First-principles data

Formula, Case, Theory, Remark, Theoretical Eg (undoped host) [eV]
"O-substituted GaSb (F-43m, 1.56% O occupancy on the Sb site, 2.7×10²⁰ cm⁻³)", "periodic neutral dopants, r2SCAN+rVV10 lattice of the undoped material, dopant site symmetry 3m, SOC not included", DFT-r2SCAN, not checked against measurements, 0.506
R3m InGaZnO4 with 11.1% of the Zn atoms replaced by Y (1.4×10²¹ cm⁻³), "crystalline, Ga and Zn in distinct layers, ordered neutral dopants, lattice constants fixed at pristine r2SCAN values, SOC neglected", TASK on r2SCAN geometries, not checked against measurements, 2.672
SiGe (F-43m) with 6.25% of the Ge atoms replaced by Mn (1.5×10²¹ cm⁻³), "periodically doped ordered alloy, neutral impurities, r2SCAN cell parameters from before doping, excluding SOC", LAK on r2SCAN geometries, not checked against measurements, 1.112
selenium-doped Si3Ge (P-4m2) containing 7.5×10²⁰ cm⁻³ of substitutional Se_Si (2.08% of that sublattice), "ordered alloy, neutral dopant supercell, mm2 site bonded to 2 Si and 2 Ge, cell not relaxed after doping (undoped r2SCAN lattice), no spin-orbit", DFT-r2SCAN, not checked against measurements, 0.553